crystal; space group; case; functional; remark; result
AlMeCl2 adsorbed on bare cubic TaN(100), distorted; -; molecular adsorbate, areal density 0.65 nm⁻²; rev-vdW-DF2; "the same calculation in r2SCAN+rVV10 missed its lab check; the thin slab distorts; counts from the monomer, though the vapour can be largely dimers; the surface is metastable, as it has a lower form"; binding energy to the surface (negative if bound) -2.78 eV
clean Ru(0001) surface; -; reaction HCOOH → O2CH* + H* (by O-H scission), supercell area 1.01 nm², p_gas = 10 Pa; transition-state theory on optB88-vdW//r2SCAN+rVV10; "r2SCAN+rVV10 missed its lab check on sticking probabilities; assumes that the H is carried off; with estimated vibrations"; "log10 of the net turnover frequency in s⁻¹ at 150 °C, neglecting competing reactions 4.6; log10 of the net turnover frequency in s⁻¹ at 250 °C, neglecting competing reactions 4.5; log10 of the net turnover frequency in s⁻¹ at 350 °C, neglecting competing reactions 4.5; log10 of the net turnover frequency in s⁻¹ at 450 °C, neglecting competing reactions 4.4"
Pca2₁ Hf0.5Zr0.5O2 with 3.12% Mg on cation sites, compensated by vacancies on 1.56% of O sites; -; (001) layer, -1% biaxial strain, one quasi-random Zr16Hf15MgO63 structure, lowest polarization-inversion path found with no constraint on the path, 32 formula units; DFT-r2SCAN; "not checked against measurements; the path passes a structure below both polar states"; energy barrier for polarization reversal 32.7 meV per formula unit
non-crystalline In-Zn oxide of metal composition In:Zn = 1:5; -; "Zn atom (bonded to 4 O; 2.70 Å from the defect) at interstitial H (charge +1; as a hydroxyl; nearest metals Zn at 2.5 Å, Zn at 2.5 Å, Zn at 2.6 Å, Zn at 2.7 Å and Zn at 2.8 Å)"; LAK on r2SCAN geometries; "such values missed their lab check; a learned potential made the glass; includes a lasting rearrangement of the glass"; ⁶⁷Zn NQCC (C_Q) 32.0 MHz
Si(111), with one H on each top Si atom; -; "etch step (*Si)SiF3 + HCl(g) → *SiH + SiClF3(g) (HCl breaking the last Si-Si back bond; once the site has reacted with 2 HF), 1.15 nm² cell"; RPBE//r2SCAN+rVV10; "not checked against measurements; other bonds change too; the product probably lies well above its usual form"; ΔE_rxn (separated reactants → separated products) -0.83 eV
non-crystalline In-Ga oxide of metal composition In:Ga = 2:1; -; O atom (bonded to 1 In and 2 Ga at 1.87 to 2.17 Å), pristine, quenched model 2; HSE06 on r2SCAN geometries; "such values missed their lab check; a learned potential made the glass; the sign means little, as η is near 1"; NQCC C_Q for ¹⁷O -4.70 MHz
4H-SiC; P6_3mc; Y-for-C substitution (Y_{C}), 4H phase, Y displaced from the quasi-cubic C site into an interstitial-vacancy-like geometry, +3 charge state, 1×10²⁰ defects per cm³, without phonon-electron scattering, isotropic average; r2SCAN + T-matrix and Boltzmann transport; this method missed its lab check on dopants that give free carriers; lattice thermal conductivity at room temperature with defect scattering from the mass difference only 179 W/m·K
amorphous indium gallium zinc oxide with an atomic ratio of In:Ga:Zn = 3:2:1; -; "interstitial H (charge 0; as H on metal; nearest metals Ga at 1.8 Å, In at 2.0 Å, Zn at 2.4 Å, In at 2.5 Å and Ga at 2.8 Å)"; LAK on r2SCAN geometries; "not checked against measurements; a learned potential made the glass; the structure isn't a minimum in HSE06; this form is never the stable one in HSE06"; participation ratio (PR) of the spin density as a fraction of a roughly 170-atom cell 0.075
amorphous SiO2 with 4.1 OH per nm²; -; "band of the O-H stretch of hydrogen-bonded OH bonded to Si (the lower in wavenumber of 2 such; one mode per cell) at the reacting site before the step O-H* + O-SiH3* → (O)2SiH2* + H2 (earlier: SiH3(NiPr2) binds at O-H and loses NiPr2 as HNiPr2), 1.5 nm² cell"; rev-vdW-DF2; "not checked against measurements; one small patch, and a learned potential made the glass"; IR intensity per cell with the field normal to the surface 0.0 km/mol
O vacancy near the interface of a-HfO2 on ML MoS2; -; at a depth of 4.2 Å in amorphous HfO2 from interface 1, 3-fold coordinated by Hf; HISS; "one site in one model; one charge is only metastable; the same calculation in HSE06 missed its lab check"; (+1/0) charge transition level above the VBM of monolayer MoS2 2.91 eV
gaseous SnMe2Cl2; -; -; PBE0-D3(BJ); -; "d(Sn-C), centre to ligand 2.121 angstrom; d(Sn-Cl), centre to ligand 2.337 angstrom; IAO net atomic charge on the central tin atom 1.28 e; Bader charge of the central Sn atom 1.80 e"
rutile TiO2 with 1 Al for Ti and 1 F for O in 8 formula units; -; lowest arrangement found, (110) film clamped to the lattice of IrO2, space group Cm, the ideal rutile cell's axes a ≤ b; DFT (LDA); "not checked against measurements; undoped rutile TiO2 comes out much too soft; includes local shifts around the defects"; "polar displacement parallel to a averaged over titanium sites 0.005 angstrom; b component of the average Ti polar displacement 0.005 angstrom; polar displacement parallel to c averaged over titanium sites 0.201 angstrom"